Calculations on an O atom (neighbours Ga at 1.83 Å (which has 4 O), Zn at 2.00 Å (3 O), In at 2.09 Å (4 O); 2.55 Å from the defect) at interstitial H (charge 0; as H on metal; nearest metals In at 1.8 Å, Ga at 3.0 Å, Ga at 3.6 Å, Zn at 3.6 Å and Zn at 4.3 Å) in a-InGaZnO4 at a low density of 4.75 g/cm³ with r²SCAN (remark: a learned potential made the glass; the structure isn't a minimum in HSE06; this form is never the stable one in HSE06) yield an isotropic ¹⁷O hyperfine coupling of -32.0 MHz, a principal ¹⁷O hyperfine value (smallest in size) of 2.0 MHz, a principal ¹⁷O hyperfine value (middle in size) of 2.0 MHz and a principal ¹⁷O hyperfine value (largest in size) of -100 MHz.

Calculations on the gas-phase electron-impact dissociative ionization AgBr + e⁻ → Ag⁺ + Br + 2e⁻ with CCSD(T)//ωB97X-D3(BJ) (remark: not checked against measurements; includes a large, rough spin-orbit shift) yield a thermochemical threshold energy at 0 K of 10.31 eV.

With rev-vdW-DF2, we obtain for Al-doped Mo(100) (one substitutional dopant, site 3.0 Å below the surface) (remark: this method missed its lab check on pure metals) a substitution energy (Al taken from solid Al, Mo returned to solid Mo) of -0.64 eV and a segregation energy (from the like site 4.6 Å deep, negative if this site is favored) of -0.54 eV.

Calculations on the stepwise complex formation reaction [Ni(H2O)6]²⁺ + Cl⁻ ⇌ [NiCl(H2O)5]⁺ + H2O in aqueous medium with ωB97M-V/SMD//B3LYP-D4 with no outer waters (remark: this method missed its lab check; the method's mean absolute error on like measurements is 8.1 log units) yield a log10 of the binding constant at 25 °C of 8.8 and a standard Gibbs energy of reaction at 25 °C of -50.5 kJ/mol.

With ωB97X-D3(BJ), we obtain for gaseous AsH2(vinyl) (name: vinylarsine) a Hirshfeld charge on the As atom of 0.11 e, a Hirshfeld charge on each lone H on the central As of -0.02 e and a Hirshfeld charge on the vinyl ligand of -0.08 e.

With transition-state theory on rev-vdW-DF2//r2SCAN+rVV10, we obtain for the reaction [C6H13S]* + HfCp(NMe2)3 → NMe2* + [C6H13S]Hf(C5H5)(NMe2)2 (HfCp(NMe2)3 = (cyclopentadienyl)tris(dimethylamido)hafnium) at a full inhibitor layer of hexanethiol (bound by HexSH → C6H13S* + ½ H2; 5.7 per nm²), less one molecule per cell, on bare Ru(0001) (1.57 nm² cell, gas at 10 Pa) (remark: not checked against measurements; from a constrained structure, not a true saddle; the final products' energy is unknown; with estimated vibrations) a log10 of the net rate per site in s⁻¹, ignoring competing reactions (150 °C) of -74.6, a log10 of the net rate per site in s⁻¹, ignoring competing reactions (250 °C) of -61.7 and a log10 of the net rate per site in s⁻¹, ignoring competing reactions (350 °C) of -52.9.

Calculations on the aqueous cleavage of the Si-O bond of Si(OH)2-O in the ring Si(OH)2O(Si(OH)2O)3 (a cluster model of SiO2) by H3PO4 (1 M etchant, 3 more waters treated explicitly, associative channel) with PBE0-D3(BJ)/SMD//B3LYP-D4 (remark: this method missed its lab check; the change with temperature is unreliable) yield a log10 of the Eyring rate per bond in s⁻¹ (80 °C, 1 mol/L of etchant) of 1.6 and a log10 of the Eyring rate per bond in s⁻¹ (160 °C, 1 mol/L of etchant) of 2.4.

With HSE06+D3(BJ)//r2SCAN+rVV10, we obtain for a cluster of 2 Rh atoms on α-cristobalite SiO2(101) with 4.9 surface Cl per nm² (minimum-energy configuration found, non-reacted with the surface) (remark: the same calculation in r2SCAN+rVV10 missed its lab check; rests on an intact structure that is metastable against reacting with the surface; the flat form may be barely stable, or a saddle) a binding energy per atom against isolated adatoms (positive if bound) of 0.32 eV, an energy to detach one atom as an isolated adatom of 0.64 eV and a binding energy per atom against free atoms (positive if bound) of 1.55 eV.